r²SCAN ΔSCF on r²SCAN+rVV10 geometries predicts that a C atom (bonded to 3 H and N; one of 6 alike) of gaseous (cyclopentadienyl)tris(dimethylamido)titanium (TiCp(NMe2)3) (isolated, in vacuum) has a core-level C 1s binding energy (from the vacuum level, calibrated to one measured line) of 290.66 eV, a core-level C 1s binding-energy shift (relative to C bonded to 4 H in gaseous CH4) of -0.18 eV, an initial-state part of the C 1s shift (relative to C bonded to 4 H in gaseous CH4) of 0.85 eV and a final-state (screening) part of the C 1s shift (relative to C bonded to 4 H in gaseous CH4) of -1.03 eV.
r²SCAN+rVV10 predicts that polar orthorhombic (Pca21) Hf0.5Zr0.5O2 with Sr on 3.12% of the cation sites and compensating vacancies on 1.56% of the O sites ((111) film at -1% biaxial strain, one quasi-random Zr16Hf15SrO63 cell, single domain, axis 1 the long one and 3 along the polarization as counted from fluorite) (remark: not checked against measurements) has an elastic constant C11 of 398 GPa, an elastic constant C22 of 382 GPa, an elastic constant C33 of 373 GPa, an elastic constant C23 of 126 GPa, an elastic constant C13 of 124 GPa and an elastic constant C12 of 158 GPa.
RPBE//rev-vdW-DF2 predicts that the reaction MoF* → Mo* + F* on Mo(110) has an activation barrier from the adsorbed reactant of 0.72 eV.
RPBE ΔSCF on r²SCAN+rVV10 geometries gives an N atom (in C2H5N; bonded to 2 C, and to Al and Ru of the surface) of reacted Ta(NMe2)5 (split into C8H24N4Ta (on Al and Ru), C2H5N (on Al and Ru) and H (on Ru)) on bare RuAl(110) surface (adsorption density 1.00 nm⁻²) (remark: its lab check passed, but had no case like this; other products may be lower) a core-level N 1s binding energy (from the Fermi level, calibrated to one measured line) of 398.86 eV.
HSE06 on r²SCAN geometries gives an O atom (bonded to 2 Ga and 1 Zn; 2.87 Å from the defect) at interstitial H (charge +1; as a hydroxyl; nearest metals Zn at 2.4 Å, In at 2.6 Å, Ga at 2.6 Å, In at 2.7 Å and In at 2.8 Å) in amorphous mixed oxide of indium, gallium and zinc in the atomic proportions 10:1:1 (remark: such values missed their lab check; a learned potential made the glass) a quadrupole coupling C_Q of ¹⁷O of 4.60 MHz.
transition-state theory on HSE06-D3(BJ)//r²SCAN+rVV10 gives the etch step (*N)2SiF2 + H(g) → (*N)SiF2• + *NH (H• breaking the Si-N back bond, from the N side; once the site has reacted with 1 HF; the site also has a dative bond to *NH2) on β-Si<sub>3</sub>N<sub>4</sub> (0001) slab with 6.0 surface NH<sub>2</sub> and 6.0 surface NH per square nanometer (simulation cell with a 1.50 nm² cross-section parallel to the surface) (remark: this method missed its lab check on barriers; semilocal DFT tends to lower or remove radicals' barriers) a log10 of the rate of crossing the barrier in s⁻¹ (from the gas at 1 Torr, per free site, 25 °C) of -6.4, a log10 of the rate of crossing the barrier in s⁻¹ (from the gas at 1 Torr, per free site, 250 °C) of -1.6 and a log10 of the rate of crossing the barrier in s⁻¹ (from the gas at 1 Torr, per free site, 600 °C) of 0.9.
optB88-vdW//rev-vdW-DF2 gives Ru(CO)<sub>2</sub> on Ru(0001) with 9.8 preadsorbed O atoms per nm² (1.02 nm² of surface per periodic cell) (remark: the same calculation in rev-vdW-DF2 missed its lab check on clean surfaces) a formation energy (against Ru(s), CH4(g), H2O(g) and H2(g)) of 3.52 eV and a change in adsorption energy from the clean surface (positive if weaker) of 0.82 eV.
LAK on r²SCAN geometries gives an In atom (bonded to 5 O; 2.97 Å from the defect) at an O vacancy holding two H (charge 0; as two H on metals; the missing O was bonded to 2 Ga and 1 Zn; nearest metals Ga at 1.9 Å, Zn at 1.9 Å, Ga at 2.2 Å, Ga at 2.8 Å and In at 3.6 Å) in amorphous mixed oxide of indium, gallium and zinc in the atomic proportions 2:1:1 (remark: such values missed their lab check, which had only other elements; a learned potential made the glass; includes a lasting rearrangement of the glass) a quadrupole coupling C_Q of ¹¹⁵In of 186 MHz.
HISS + one-dimensional multiphonon theory with HSE06 coupling predicts that a substitutional Zn dopant complexed with a H interstitial in silicon (total magnetic moment 1 μB for q = 0 and 0 μB for q = -1) (remark: from an extrapolated curve; near or past the s-wave limit, so it only shows fast capture; such values missed their lab check badly, and real capture can be far faster) has a direct multiphonon capture cross-section at 300 K (hole capture at charge -1) of 2.5e-14 cm².
RPBE on rescaled r²SCAN geometries gives C bound to the Co vacancy in cobalt aluminide (No. 221) (C coordinated by 1 Co and 4 Al, vacancy formation energy included, C from CH<sub>4</sub> releasing H<sub>2</sub>, removed Co referenced to elemental Co) (remark: not checked against measurements; run without spin, though r2SCAN would give the crystal moments) a solution energy (without zero-point energy) of 5.43 eV and a solution energy (with zero-point energy from r2SCAN) of 4.87 eV.
HSE06 hybrid DFT predicts that a B-for-Mo substitution in molybdenite (molybdenum disulphide) (No. 194) (remark: not checked against measurements) has a transition level above valence band (0/-1) of 0.30 eV, a transition level below conduction band (0/-1) of 1.15 eV, a transition level above valence band (-1/-2) of 1.06 eV and a transition level below conduction band (-1/-2) of 0.39 eV.
r2SCAN meta-GGA gives LiIrAl<sub>2</sub> (No. 225) (DFT-r2SCAN optimised crystal structure) a ballistic conductance per area (across the (001) plane) of 0.892 ×10¹⁵ S/m², a ballistic conductance per area (across the (110) plane) of 0.884 ×10¹⁵ S/m² and a ballistic conductance per area (across the (111) plane) of 0.873 ×10¹⁵ S/m².
ωB97X-D3(BJ) gives gaseous GeF4(py)⁻ (doublet, anion of: tetrafluoro(pyridine)germanium) a shortest Ge-F distance (center to ligand) of 1.755 Å, a longest Ge-F distance (center to ligand) of 1.793 Å, a Ge-N distance of 1.885 Å, a smallest F-Ge-F angle of 89 degrees, a largest F-Ge-F angle of 176 degrees and a smallest F-Ge-N angle of 92 degrees.
r²SCAN+rVV10 predicts that orthorhombic antipolar Hf<sub>0.5</sub>Zr<sub>0.5</sub>O<sub>2</sub> (space group No. 61, Pbca) containing boron on 6.25% of its cation sites and charge-balancing oxygen vacancies on 1.56% of its O sites (0 GPa, Hf<sub>15</sub>Zr<sub>15</sub>B<sub>2</sub>O<sub>63</sub> quasirandom supercell, single configuration) (remark: not checked against measurements) has an energy relative to the polar Pca21 phase of -6.6 meV per formula unit.
ωB97M-V/SMD//B3LYP-D4 gives aqueous-phase scission of the silicon–germanium bond in SiH<sub>2</sub>(GeH<sub>3</sub>)-GeH<sub>3</sub> (a molecular model for SiGe) by the H<sub>2</sub>F<sub>3</sub>⁻ ion (associative pathway, 3 additional explicit waters, etchant concentration 1 mol/L) (remark: this method missed its lab check; ωB97M-V's barriers for Ge and SiGe are far above those from measured etch rates) a gas-phase electronic part of the Gibbs energy barrier at 25 °C of -9.1 kJ/mol, a continuum solvation part of the Gibbs energy barrier at 25 °C of 52.1 kJ/mol, a zero-point part of the Gibbs energy barrier at 25 °C of -7.4 kJ/mol, a thermal enthalpy part of the Gibbs energy barrier at 25 °C of 0.8 kJ/mol and an entropic (-TΔS) part of the Gibbs energy barrier at 25 °C of 52.7 kJ/mol.
PW6B95-D3(BJ)//ωB97X-D3(BJ) gives the gas-phase reaction HfI4 + cyclo[OSiH2OSiH2OSiH2] → Hf(OSiH2OSiH2OSiH2I)I3 (second reactant: a molecular model of a siloxane ring of three Si; surface modeled: silica) (remark: not checked against measurements; the new group bends back onto the metal, which a surface may not allow; the bond is only partly broken in the product) a reaction enthalpy at 298 K of -26.5 kJ/mol.
r2SCAN meta-GGA predicts that I-substituted ZnO (P63mc, O-site dopant fraction 2.78%, dopant concentration 1.2×10²¹ cm⁻³) (periodic neutral impurities, r2SCAN lattice of the undoped host, spin-orbit coupling neglected) (remark: not checked against measurements) has a Fermi level above the conduction band edge of 1.209 eV.
PBEsol + Boltzmann transport with a constant mean free path predicts that LiIr<sub>3</sub> (No. 44) (at the r2SCAN equilibrium geometry, lattice constants ordered a < c < b) (remark: the same calculation in r2SCAN missed its lab check) has an ordinary weak-field Hall coefficient at 295 K (negative if electron-like) (field along a) of 1.73 ×10⁻¹⁰ m³/C, an ordinary weak-field Hall coefficient at 295 K (negative if electron-like) (field along b) of 0.563 ×10⁻¹⁰ m³/C, an ordinary weak-field Hall coefficient at 295 K (negative if electron-like) (field along c) of 1.93 ×10⁻¹⁰ m³/C and an ordinary weak-field Hall coefficient at 295 K (negative if electron-like) (averaged over directions) of 1.41 ×10⁻¹⁰ m³/C.
DD-RSH-CAM predicts that a Sc-for-Mg substitution in rutile magnesium fluoride (No. 136) (remark: less sure for a partly filled d or f shell; a charge may not be stable; the host's gap may be too wide; this method missed its lab check) has a transition level above valence band (0/-1) of 14.17 eV and a transition level below conduction band (0/-1) of 0.03 eV.
LAK on r²SCAN geometries gives an O atom (bonded to 4 Zn; 2.58 Å from the defect) at interstitial H (charge +1; as a hydroxyl; nearest metals Zn at 2.3 Å, Zn at 2.4 Å, Zn at 2.5 Å, Zn at 2.6 Å and Zn at 2.7 Å) in amorphous In-Zn oxide (In:Zn = 1:3) (remark: such values missed their lab check; a learned potential made the glass) a quadrupole coupling C_Q of ¹⁷O of 2.51 MHz.
HSE06 + Boltzmann transport with a constant mean free path gives MoPt2-type VNi<sub>2</sub> (r²SCAN geometry, a < b < c setting) (remark: the same calculation in r2SCAN missed its lab check; so anisotropic that a polycrystal's value can lie far from the mean) an apparent carrier density from the size of the mean Hall coefficient at 295 K of 27.5 ×10²² cm⁻³ and a Hall mobility at 295 K per nm of mean free path of 0.342 cm²/(V s).
r²SCAN with HSE06 band edges predicts that a Pb-for-Zr substitution in HZO (No. 65) (remark: spin-orbit coupling matters here, and is left out; the host's gap may be too narrow) has a transition level above valence band (0/-2) of 2.90 eV and a transition level below conduction band (0/-2) of 2.40 eV.
scalar-relativistic r²SCAN gives the Li–Si pair (neutral atoms, isolated) (most stable electronic state found, E = 0 for the dissociated atoms) (remark: not checked against measurements) an interaction energy (2 Å apart) of -1.523 eV.
r2SCAN meta-GGA gives the Σ3 (112)[1-10] symmetric tilt grain boundary in fcc Al (remark: this method missed its lab check) a grain boundary energy of 0.508 J/m² and an excess volume per area of 0.34 Å.
r²SCAN+rVV10 gives an inhibitor layer of ethanol (bound by EtOH → C2H5O* + ½ H2) on Cu(111) (clean surface) (1.48 nm² surface unit cell, packing density 0.7 molecules/nm²) a fraction of the surface covered by the molecules' van der Waals spheres of 0.12, a diameter of the widest opening of 10.1 Å and a mean height of the molecules' top atoms above the surface of 4.3 Å.
r²SCAN-D4//ωB97X-D3(BJ) gives the gas-phase dissociative electron attachment e⁻ + SeHF → SeF + H⁻ (remark: not checked against measurements) a thermochemical threshold energy at 0 K of 2.35 eV.
ωB97X-D3(BJ) gives gaseous AgCl(PMe3) (name: chloro(trimethylphosphine)silver) a zero-point energy of 3.172 eV.
binary-encounter-Bethe (BEB) theory on Hartree-Fock orbitals with an ωB97M-V threshold predicts that gaseous BBr3(py) (name: tribromo(pyridine)boron) (remark: not checked against measurements) has an electron-impact ionization rate coefficient (Maxwellian electrons, kT = 2 eV) of 8.8e-16 m³/s, an electron-impact ionization rate coefficient (Maxwellian electrons, kT = 3 eV) of 6.7e-15 m³/s, an electron-impact ionization rate coefficient (Maxwellian electrons, kT = 5 eV) of 4e-14 m³/s and an electron-impact ionization rate coefficient (Maxwellian electrons, kT = 10 eV) of 1.9e-13 m³/s.
PBE0-D3(BJ)//ωB97X-D3(BJ) gives the gas-phase dissociative electron attachment e⁻ + RhCp(CO)(OH2) → RhCp(OH2)⁻ (as loosely held pieces) + CO (remark: not checked against measurements) a thermochemical threshold energy at 0 K of 1.72 eV.
a collision-limit estimate on ωB97M-V//PBE0-D3(BJ) gives the gas-phase reaction BCl2(NMe2) → BCl(NMe2) + Cl (remark: not checked against measurements) a log10 of an upper bound on the high-pressure rate constant in s⁻¹ (200 °C) of -38.8, a log10 of an upper bound on the high-pressure rate constant in s⁻¹ (300 °C) of -29.0 and a log10 of an upper bound on the high-pressure rate constant in s⁻¹ (400 °C) of -22.1.
HSE06 hybrid DFT predicts that interstitial Ag in monoclinic HfO2 (P21/c) (net spin 1 μB at charge +2 and 0 μB at charge +1) (remark: the host also self-traps holes; such energies were too low in their lab check) has a vertical emission energy if radiative (hole capture at charge +1) of 0.11 eV and a vertical photoionization energy (hole release from charge +2) of 3.00 eV.
HISS gives a single oxygen vacancy near the interface between (100)-oriented orthorhombic Hf<sub>0.5</sub>Zr<sub>0.5</sub>O<sub>2</sub> and the amorphous SiO<sub>2</sub> beneath it (0.7 Å into the orthorhombic Hf0.5Zr0.5O2 from interface 1, total charge 0, reaction: the O vacancy + H2 → 2 H on its cations) (remark: one path at one site in one model; the H2 is bound to the site; a doubtful saddle; no saddle lies above both ends; more than one step, with one saddle converged; not checked against measurements) an energy of the transition state relative to the neutral site alone and H2 in the gas of 0.81 eV.